Formula; Symmetry; Functional; Result
alpha-Tl2Te2O5; -; r2SCAN with spin–orbit coupling; "valence spin splitting 0.00 meV; valence spin splitting coefficient α 0.00 eV Å; conduction spin splitting 0.00 meV; conduction spin splitting coefficient α 0.00 eV Å"
tetragonal SnAg4F10; I4/m; DFT-r2SCAN; mean spins with what they induce (Ag) 0.50 μB
Ni5Pt2Cu2; C2/m; DFT-r2SCAN; volume 11.9 Å³ per atom
orthorhombic Al3LaSrO7; Cmm2; DFT-r2SCAN; "mean Bader basin volume (Sr) 16.9 Å³; mean Bader basin volume (La) 18.8 Å³; mean Bader basin volume (Al) 3.5 Å³; mean Bader basin volume (O) 16.7 Å³"